First-principles data

Crystal, Functional, Remark, log10(k∞/k_coll) at 100 °C, log10(k∞/k_coll) at 200 °C, log10(k∞/k_coll) at 300 °C, log10(k∞/k_coll) at 400 °C
Hf(N(CH3)2)4(g) + N2H4(g) → Hf(N(CH3)2)3(NH2NH)(g) + HN(CH3)2(g), transition-state theory with Eckart tunneling on ωB97M-V//ωB97X-D3(BJ), "this method missed its lab check on rates; overstated, as the saddle lies below the reactants", -3.8, -4.3, -4.6, -4.7
InF3 + SiH(CH3)3 → InHF2 + SiF(CH3)3 (gas-phase ligand exchange), transition-state theory with Eckart tunneling on ωB97M-V//ωB97X-D3(BJ), "not checked against measurements; overstated, as the saddle lies below the reactants", -1.2, -2.0, -2.5, -2.9
reaction of Sn(N(CH3)2)4 with Si2H6 in the gas phase to give SnH(N(CH3)2)3 and CH3N(CH3)SiH2SiH3, transition-state theory with Eckart tunneling on ωB97M-V//ωB97X-D3(BJ), not checked against measurements, -10.7, -9.7, -9.0, -8.4
Mo(C2H5)Cl3 + Zn(C2H5)2 → Mo(C2H5)2Cl2 + Zn(C2H5)Cl (gas-phase ligand exchange), transition-state theory with Eckart tunneling on ωB97M-V//ωB97X-D3(BJ), "not checked against measurements; overstated, as the saddle lies below the reactants", -7.2, -7.2, -7.2, -7.2
the gas-phase protolysis In(CH3)3 + (CH3)2NNH2 → In(CH3N(CH3)NH)(CH3)2 + CH4, transition-state theory with Eckart tunneling on ωB97M-V//ωB97X-D3(BJ), this method missed its lab check on rates, -14.4, -12.8, -11.7, -10.9